Simulation summary

Calculations on an O atom (bonded to 2 In and 1 Ga; 3.16 Å from the defect) at an O vacancy (charge +2; the missing O was bonded to 2 In, 1 Ga and 1 Zn; nearest metals In at 2.3 Å, In at 2.3 Å, Zn at 2.5 Å, Ga at 2.9 Å and Ga at 3.2 Å) in InGaZnO<sub>4</sub> with an amorphous structure with HSE06 on r2SCAN geometries (remark: such values missed their lab check; a learned potential made the glass) yield a quadrupole coupling C_Q of ¹⁷O of 5.41 MHz.